{"compound": "Y3Sb2Se", "space_group": "P-3m1", "method": "PET-OMat-S (machine-learned potential)", "bulk modulus B_0 [GPa]": 62}
{"compound": "TaNiB", "space_group": "Cmcm", "method": "PBEsol", "atomic volume [A^3/atom]": 11}
{"compound": "Ti4MoPd3", "space_group": "P4/mmm", "method": "PBEsol", "atomic volume [A^3/atom]": 15}
{"compound": "RbKO", "space_group": "F-43m", "method": "SevenNet-0 (machine-learned potential)", "remark": "without LO-TO splitting", "highest-frequency Γ mode without LO–TO splitting [cm⁻¹]": 148}
{"compound": "HfO2", "space_group": "C2/m", "experiment": "HfO2 (phase not stated): band gap 5.8 eV (approximate value)", "method": "r2SCANh", "calculated energy gap [eV]": 6.4}
{"compound": "Pb4GeTe5", "space_group": "I4/mmm", "method": "GFN1-xTB (tight binding)", "atomic volume [A^3/atom]": 28}
{"compound": "TiV5", "space_group": "C2/m", "method": "MACE-MPA-0 (machine-learned potential)", "frequency of the lowest Γ-point optical mode (negative values denote imaginary frequencies) [cm⁻¹]": 149.1}
{"compound": "NaAg2AlF6", "space_group": "Fm-3m", "method": "TPSS", "remark": "doubtful: it includes the strain energy of another functional's geometry", "formation enthalpy [eV/atom]": -2.3}
{"compound": "Ga2Al2N3P", "space_group": "Cmm2", "method": "PBEsol", "atomic volume [A^3/atom]": 13}
{"compound": "CaRh2C2", "space_group": "Fddd", "method": "PBEsol", "intrinsic resistivity at 300 K [micro-ohm cm]": 93}
{"compound": "TiGe3C4", "space_group": "R3m", "method": "HSEsol", "calculated energy gap [eV]": 1.5}
{"compound": "CsMg2Cd2As3", "space_group": "Pmmm", "method": "PET-OMAD-S+D3(BJ) (machine-learned potential)", "bulk modulus B_0 [GPa]": 34}
{"compound": "Sr4Sb2O", "space_group": "I4mm", "method": "LDA", "calculated energy gap [eV]": 0.9}
{"compound": "La6AsP3Se2", "space_group": "C2", "method": "r2SCAN", "remark": "without LO-TO splitting", "highest-frequency Γ mode without LO–TO splitting [cm⁻¹]": 257}
{"compound": "ZrCu4Sn", "space_group": "F-43m", "method": "r2SCAN", "atomic volume [A^3/atom]": 15}
{"compound": "ZnIn2Se4", "space_group": "P-42m", "method": "optB88-vdW+U", "frequency of the lowest Γ-point optical mode (negative values denote imaginary frequencies) [cm⁻¹]": 54.30}
{"compound": "CdHgSTe", "space_group": "R3m", "system": "-3.6% biaxial strain in the (10-10) plane, other dimensions held", "method": "MACE-MPA-0 (machine-learned potential)", "strain-induced change in total energy [meV/atom]": 24.66, "mean in-plane normal stress in the tension-positive convention [GPa]": -3.689}
{"compound": "ordered HfZr0.5Ti0.5Si", "space_group": "Fmm2", "method": "PBEsol", "frequency of the lowest Γ-point optical mode (negative values denote imaginary frequencies) [cm⁻¹]": 110.5, "electron-phonon interaction constant lambda": 0.234, "mean free path of electrons at room temperature [nm]": 8.568}
{"compound": "ordered In0.4Ga0.2Al0.4As", "space_group": "I-4m2", "method": "SevenNet-l3i5 (machine-learned potential)", "shear modulus (VRH average) [GPa]": 27.32, "modulus of elasticity (Hill average) [GPa]": 70.68, "C11 [GPa]": 97.89, "C12 [GPa]": 30.52, "C13 [GPa]": 43.54, "C33 [GPa]": 82.47}
{"compound": "Mn3FeB4", "space_group": "Pm", "method": "PET-OMat-S (machine-learned potential)", "shear modulus (VRH average) [GPa]": 163.4, "modulus of elasticity (Hill average) [GPa]": 397.8, "isotropic Poisson ratio (VRH)": 0.217, "longitudinal sound speed in the polycrystalline material [km/s]": 8.276, "polycrystalline shear wave velocity [km/s]": 4.974, "θ_D^el [K]": 809.2}
{"compound": "ScNb2Mn3", "space_group": "P4/mmm", "method": "HSE12s", "calculated energy gap [eV]": 0.0}
{"compound": "Ni3Cu", "space_group": "P4/mmm", "method": "HSE06", "remark": "without LO-TO splitting", "highest-frequency Γ mode without LO–TO splitting [cm⁻¹]": 292}
{"compound": "NbMoN2", "space_group": "Pmc21", "method": "SevenNet-0 (machine-learned potential)", "shear modulus (VRH average) [GPa]": 113.9, "modulus of elasticity (Hill average) [GPa]": 301.6, "isotropic Poisson ratio (VRH)": 0.324, "longitudinal sound speed in the polycrystalline material [km/s]": 7.214, "polycrystalline shear wave velocity [km/s]": 3.680, "θ_D^el [K]": 557.0}
{"compound": "Rh3Zn2Sb", "space_group": "P-3m1", "method": "HSE06", "atomic volume [A^3/atom]": 14}
{"compound": "SrPdIn", "space_group": "P-6m2", "method": "SevenNet-l3i5 (machine-learned potential)", "remark": "doubtful: it relaxed to a cell whose proportions differ from the given one's by over 8%", "formation enthalpy [eV/atom]": -0.6}
{"compound": "GaB2N2P", "space_group": "P3m1", "method": "HSE06+D3(BJ)", "calculated energy gap [eV]": 0.0}
{"compound": "pyrite-type GeO2", "experiment": "GeO2 (amorphous): shear modulus 18 GPa, Young's modulus 43.1 GPa", "method": "r2SCAN", "shear modulus (VRH average) [GPa]": 173.7, "modulus of elasticity (Hill average) [GPa]": 432.4, "C11 [GPa]": 512.0, "C12 [GPa]": 166.9, "C44 [GPa]": 174.5}
{"compound": "WN", "space_group": "P63mc", "method": "HISS+SOC", "DOS within ~0.4 eV of E_F [states/eV per atom]": 0.240}
{"compound": "Pb2AlTaO6", "space_group": "Pmm2", "method": "TASK", "calculated energy gap [eV]": 2.5}
{"compound": "In6AlP6Sb", "space_group": "R3m", "method": "PBEsol", "frequency of the lowest Γ-point optical mode (negative values denote imaginary frequencies) [cm⁻¹]": 24.20}
{"compound": "Nb4CuIn", "space_group": "I422", "method": "HSE06", "formation enthalpy [eV/atom]": 0.2}
{"compound": "HgGa4P4S", "space_group": "R3m", "method": "LDA", "electron band mass [m0]": 0.09}